Simulation summary

Compound  Space group  Functional  Volume per atom [Å3/atom]
Sr₂Pd₅In₃  Ibam, orthorhombic  r²SCAN  22.4